compound  system  method  remark  result
Si3H8 adsorbed on the Si-terminated Mo3Si(110) surface precovered with 8.9 Si atoms/nm²  periodic surface cell of 1.35 square nanometres  r²SCAN+rVV10//rev-vdW-DF2  the same calculation in rev-vdW-DF2 missed its lab check on clean surfaces  Ead (negative = bound) -0.54 eV
clean monoclinic HfO2 (-111) surface  reaction AlMe2(OiPr) → AlMe(OiPr)* + Me* (dissociative adsorption), computational cell spanning 1.31 nm^2  rev-vdW-DF2//r²SCAN+rVV10  r2SCAN+rVV10 missed its lab check on barriers; a lower path may exist  energy barrier relative to the adsorbed reactants 0.62 eV; ETS relative to the separated reactants -2.43 eV; activation energy of the backward reaction 0.24 eV